DFT results

| crystal | space group | system | method | remark | result |
|---|---|---|---|---|---|
| Li<sub>2</sub>PtIn | F-43m | - | BEEF-vdW | - | density of states within about 0.2 eV of the Fermi level 0.368 states/eV per atom; mean Fermi velocity 8.536 10⁵ m/s |
| Ru<sub>2</sub>PtGa<sub>4</sub> | I4/mmm | - | BEEF-vdW | - | density of states within about 0.2 eV of the Fermi level 0.483 states/eV per atom |
| In6Al2O | Fm-3m | on the lattice of Sc6Al2O | DFT (PBEsol) | doubtful | density of states within about 0.2 eV of the Fermi level 0.413 states/eV per atom |
| WNb | P2<sub>1</sub>/m | with the lattice vectors of TaNb | TPSS | - | density of states within about 0.2 eV of the Fermi level 0.805 states/eV per atom; mean Fermi velocity 5.297 10⁵ m/s |
| LaNi2Si | R-3m | - | HSE06 hybrid DFT | - | density of states within about 0.2 eV of the Fermi level 0.459 states/eV per atom; mean Fermi velocity 5.770 10⁵ m/s |
| Sc<sub>2</sub>GeSe | R-3m | - | r2SCAN meta-GGA | - | density of states within about 0.2 eV of the Fermi level 0.160 states/eV per atom; mean Fermi velocity 5.574 10⁵ m/s; Drude plasma energy (mean over directions) 2.447 eV; Drude plasma energy (in the basal plane) 2.523 eV; Drude plasma energy (along c) 2.288 eV; resistivity times mean free path, ρλ (mean over directions) 47.34 10⁻¹⁶ Ω m² |
| RhPt<sub>5</sub> | C2/m | +3.6% [100] uniaxial strain, lateral dimensions fixed | HSE06 hybrid DFT | - | density of states within about 0.2 eV of the Fermi level 1.332 states/eV per atom; energy relative to the unstrained cell 19.61 meV/atom; uniaxial stress, positive in tension 10.73 GPa |
| Nb<sub>3</sub>W<sub>2</sub>Mo<sub>4</sub> | P-3m1 | - | WC | doubtful | density of states within about 0.2 eV of the Fermi level 0.554 states/eV per atom |
| Mo<sub>2</sub>BC | Amm2 | - | r²SCAN+rVV10 | - | density of states within about 0.2 eV of the Fermi level 0.465 states/eV per atom; mean Fermi velocity 6.226 10⁵ m/s |
| Ru<sub>7</sub>Al | Fmm2 | - | TPSS | - | density of states within about 0.2 eV of the Fermi level 0.943 states/eV per atom |
| delafossite PdCoO<sub>2</sub> | R-3m | +1.6% biaxial strain parallel to (10-10) | r²SCAN+SOC | - | density of states within about 0.2 eV of the Fermi level 0.139 states/eV per atom; energy relative to the unstrained cell 7.619 meV/atom; mean in-plane stress, positive in tension 7.384 GPa |
| Sc<sub>3</sub>Sn | P6<sub>3</sub>/mmc | - | vdW-DF3-opt1 | - | density of states within about 0.2 eV of the Fermi level 1.835 states/eV per atom |
| PtAg<sub>3</sub> | P4/mmm | - | r2SCAN meta-GGA | - | density of states within about 0.2 eV of the Fermi level 0.342 states/eV per atom; mean Fermi velocity 9.055 10⁵ m/s; shear modulus (Hill average) 38.17 GPa; Young's modulus (Hill average) 104.6 GPa; elastic constant C11 208.1 GPa; elastic constant C12 82.98 GPa |
| ZrRuRhGa | F-43m | +1.12% shear strain between [110] and [001] | r2SCAN meta-GGA | - | density of states within about 0.2 eV of the Fermi level 0.086 states/eV per atom; energy relative to the unstrained cell 0.599 meV/atom; shear stress 1.099 GPa |
| CaNi<sub>3</sub>Zn<sub>2</sub> | P6/mmm | - | TASK | - | density of states within about 0.2 eV of the Fermi level 0.509 states/eV per atom |
| Mo<sub>4</sub>Cu<sub>3</sub>Pt | Fmm2 | with the lattice vectors of Mo<sub>4</sub>Ir<sub>3</sub>Pt | LAK | - | density of states within about 0.2 eV of the Fermi level 0.626 states/eV per atom |
| Ti<sub>3</sub>Fe<sub>2</sub>Zn | P4/mmm | - | HSEsol | - | density of states within about 0.2 eV of the Fermi level 0.169 states/eV per atom; shear modulus (Hill average) 118.3 GPa; Young's modulus (Hill average) 293.5 GPa; elastic constant C11 370.6 GPa; elastic constant C12 88.12 GPa; elastic constant C13 126.9 GPa |
| V3As | Pm-3n | on the lattice of V3P | HSE06 hybrid DFT | doubtful: the average over energy may be far from the value at the Fermi level itself, and can even change the other way | density of states within about 0.2 eV of the Fermi level 0.244 states/eV per atom |
| RhNi<sub>2</sub>Zn<sub>3</sub> | P4/mmm | - | HISS | - | density of states within about 0.2 eV of the Fermi level 0.224 states/eV per atom |
| Rb<sub>2</sub>PdCuF<sub>6</sub> | Fm-3m | with the lattice vectors of Rb<sub>2</sub>PdAgF<sub>6</sub> | DFT-LDA | - | density of states within about 0.2 eV of the Fermi level 0.401 states/eV per atom; largest spin moment on one atom 0.000 μB |
| V<sub>2</sub>Ru<sub>3</sub>Zn | P4/mmm | -1.6% [001] uniaxial strain | AM05 | - | density of states within about 0.2 eV of the Fermi level 0.684 states/eV per atom |
| CoCuPd<sub>8</sub> | Cmmm | pressurized to 6 GPa | DFT (PBEsol) | - | density of states within about 0.2 eV of the Fermi level 1.506 states/eV per atom; spin polarisation near the Fermi level -37.45 %; largest spin moment on one atom 2.102 μB |
| CrIr<sub>5</sub> | Cmmm | with the lattice vectors of CrCu<sub>5</sub> | DFT-LDA | - | density of states within about 0.2 eV of the Fermi level 0.770 states/eV per atom |
| TiCd<sub>2</sub>Sn | P4/mmm | - | r2SCAN meta-GGA | - | density of states within about 0.2 eV of the Fermi level 0.426 states/eV per atom; mean Fermi velocity 4.978 10⁵ m/s; Drude plasma energy (mean over directions) 4.285 eV; Drude plasma energy (in the basal plane) 4.437 eV; Drude plasma energy (along c) 3.962 eV; resistivity times mean free path, ρλ (mean over directions) 17.74 10⁻¹⁶ Ω m² |
| Zr3CN2 | Cm | on the lattice of Nb3CN2 | TPSS | - | density of states within about 0.2 eV of the Fermi level 0.502 states/eV per atom |
| Mn<sub>2</sub>CoGe | F-43m | (001) plane strained biaxially by -3%, remaining dimensions unchanged | r2SCAN meta-GGA | doubtful: the run may have ended in a false, metastable or unconverged electronic or spin state | density of states within about 0.2 eV of the Fermi level 0.756 states/eV per atom; mean Fermi velocity 3.214 10⁵ m/s; spin polarisation near the Fermi level -48.98 %; largest spin moment on one atom 3.620 μB; energy relative to the unstrained cell 18.17 meV/atom; mean in-plane stress, positive in tension -7.486 GPa |
| TiNbGe2Si2 | C2 | - | HSEsol | - | density of states within about 0.2 eV of the Fermi level 0.210 states/eV per atom |
| HfTiSn | I4mm | - | DFT-LDA | - | density of states within about 0.2 eV of the Fermi level 0.787 states/eV per atom; mean Fermi velocity 2.318 10⁵ m/s |
| NbRuNiAl | I-4m2 | - | rSCAN | - | density of states within about 0.2 eV of the Fermi level 0.616 states/eV per atom; mean Fermi velocity 2.429 10⁵ m/s |
| MoAu | Pmmn | - | vdW-DF-cx | - | density of states within about 0.2 eV of the Fermi level 0.653 states/eV per atom; mean Fermi velocity 4.305 10⁵ m/s |
| Pd<sub>5</sub>AgSi | P4/mmm | - | DFT-LDA | - | density of states within about 0.2 eV of the Fermi level 0.457 states/eV per atom |
| V<sub>2</sub>Pt | Fmmm | with the lattice vectors of V<sub>2</sub>Ni | MS1 | - | density of states within about 0.2 eV of the Fermi level 0.874 states/eV per atom; mean Fermi velocity 3.823 10⁵ m/s |